Calculated properties

Crystal  Space group  System  Theory  Result
TaRu  Pmmn  on the lattice of MoRu  HSE06  density of states within about 0.4 eV of the Fermi level 0.843 states/eV per atom
Hf3ScTa4Ga4  I4mm  -  r2SCAN  density of states within about 0.4 eV of the Fermi level 0.686 states/eV per atom; highest zone-centre vibration of the computed cell 236.8 cm⁻¹; energy of mixing from ScTaGa and HfTaGa in the P4/nmm structure 13.38 meV/atom
ordered Hf₀.₅Zr₁.₅O  C2/m, no. 12  -  PBEsol  density of states within about 0.4 eV of the Fermi level 0.475 states/eV per atom; shear modulus (Hill average) 104.8 GPa; Young's modulus (Hill average) 261.1 GPa; highest zone-centre vibration of the computed cell 448.4 cm⁻¹; energy of mixing from Zr2O and Hf2O in the Pnnm structure 0.834 meV/atom; Poisson's ratio (Hill average) 0.246
alpha-Zr  P63/mmc  -  HSE06  density of states within about 0.4 eV of the Fermi level 0.714 states/eV per atom
Rh₆Li₃Si₂Ge  Immm, no. 71  -  r2SCAN  density of states within about 0.4 eV of the Fermi level 0.241 states/eV per atom; highest zone-centre vibration of the computed cell 495.1 cm⁻¹; energy of mixing from LiRh2Ge and LiRh2Si in the Fm-3m structure 2.280 meV/atom
ZnGeAs₂ (zinc germanium arsenide)  C2, no. 5  -  PBEsol  density of states within about 0.4 eV of the Fermi level 0.096 states/eV per atom
La4GePTe2  P2/m  -  PBEsol  density of states within about 0.4 eV of the Fermi level 0.344 states/eV per atom
NbSO  Pm, no. 6  -  LDA  density of states within about 0.4 eV of the Fermi level 0.455 states/eV per atom
Y6Pd2LiZn3  I4mm  -  r2SCAN+SOC  density of states within about 0.4 eV of the Fermi level 0.665 states/eV per atom
GaNiCoHf  Imm2, no. 44  -  LDA  density of states within about 0.4 eV of the Fermi level 0.800 states/eV per atom
Sn₃YSb₄  Pm3̄m, no. 221  -  r2SCAN  density of states within about 0.4 eV of the Fermi level 0.495 states/eV per atom
Nb3SnS7Se  P3m1  -  r2SCAN  density of states within about 0.4 eV of the Fermi level 0.569 states/eV per atom
LaY2Cd3  P-3m1  -  LDA  density of states within about 0.4 eV of the Fermi level 1.019 states/eV per atom
CuPt₃CaSr  R3m, no. 160  -  LDA  density of states within about 0.4 eV of the Fermi level 0.474 states/eV per atom
Pt2GeSi  Pmn21  on the lattice of Ni2GeSi  r2SCAN  density of states within about 0.4 eV of the Fermi level 0.196 states/eV per atom
CoMnLa₂Si₆  Amm2, no. 38  -  LDA  density of states within about 0.4 eV of the Fermi level 0.437 states/eV per atom